Calculated properties

Crystal, Symmetry, Case, Functional, Remark, Result, experiment
W, "Pm-3n, no. 223", biaxially strained by -1.2% in the (110) plane, r2SCAN meta-GGA, -, density 19.18 g/cm³; mean distance to the nearest neighbour 2.586 Å; shortest distance from W to its first shell of neighbours 2.496 Å; longest distance from W to its first shell of neighbours 3.109 Å; strain normal to the (110) plane 1.094 %, "unstrained W (β (A15), Pm-3n): density = 19 g/cm³"
Mg-Ta-Ru compound MgTaRu2, "Fm-3m, no. 225", -, r2SCAN meta-GGA, -, bulk modulus 215 GPa, -
O5SSc2Sr3, "P4/mmm, no. 123", "+2.25% biaxial strain in (001), no Poisson relaxation", AM05, -, "energy relative to the unstrained cell 13.62 meV/atom; mean in-plane stress, positive in tension 5.757 GPa", -
AgHS, "Aem2, no. 39", biaxially strained by -0.75% in the (100) plane, rVV10, without LO-TO splitting, highest zone-center phonon 2392 cm⁻¹, -